DFT results

| Formula | Space group | System | Theory | Remark | Migration barrier for diffusion along [010] (without zero-point energy) [eV] | Migration barrier for diffusion along [010] (with zero-point energy) [eV] |
|---|---|---|---|---|---|---|
| IrSi | Pnma, no. 62 | He hopping between interstitial positions, pathway passes through substitutional He on the Si site, with the Si atom kicked out | DFT-r2SCAN | not checked against measurements; one hop wasn't confirmed by a DFT saddle, so a barrier may be higher | 1.03 | 0.97 |